Calculated properties

Q: What does r2SCAN give for one excess Cs atom in organosilicate low-k dielectric (SiCOH) with 1/4 of bridges as CH2 (Fermi level at the middle of the band gap) (remark: not checked against measurements; the glass is a bond-switching model)?
A: The most stable charge state is 1 e.